DFT results

[hybrid DFT (HSE06)] monoclinic TaTmSr₂O₆ (space group P2₁/c): formation enthalpy = -3.32 eV per atom